DFT results

Within PW91, Ge6STe5 in P1 (remark: doubtful: it includes the strain energy of another functional's geometry) is found to have a ΔE_f of -0.13 eV/atom.